Computed values

Formula, Case, Theory, Remark, Result
isolated system of one neutral hydrogen atom and one neutral bromine atom, "lowest-lying state found, central collision (b = 0), energy in the centre-of-mass frame", scalar-relativistic LDA, not checked against measurements, distance of closest approach (at 1000 eV) 0.1701 Å; distance of closest approach (at 3000 eV) 0.0887 Å
isolated system of one neutral ruthenium atom and one neutral rhenium atom, "lowest-lying state found, central collision (b = 0), energy in the centre-of-mass frame", scalar-relativistic CCSD(T), "not checked against measurements; lacks spin-orbit coupling, which matters here; less sure, as one determinant describes the pair poorly", distance of closest approach (at 1 eV) 1.699 Å; distance of closest approach (at 3 eV) 1.650 Å
isolated system of one neutral sodium atom and one neutral tantalum atom, "lowest-lying state found, central collision (b = 0), energy in the centre-of-mass frame", scalar-relativistic ωB97M-V, "not checked against measurements; lacks spin-orbit coupling, which matters here", distance of closest approach (at 1 eV) 2.183 Å; distance of closest approach (at 3 eV) 1.921 Å; distance of closest approach (at 10 eV) 1.561 Å; distance of closest approach (at 30 eV) 1.280 Å; distance of closest approach (at 100 eV) 0.982 Å
isolated system of one neutral zinc atom and one neutral cesium atom, "lowest-lying state found, central collision (b = 0), energy in the centre-of-mass frame", scalar-relativistic r²SCAN, not checked against measurements, distance of closest approach (at 1 eV) 2.629 Å; distance of closest approach (at 3 eV) 2.202 Å; distance of closest approach (at 10 eV) 1.781 Å; distance of closest approach (at 30 eV) 1.452 Å; distance of closest approach (at 100 eV) 1.133 Å; distance of closest approach (at 300 eV) 0.889 Å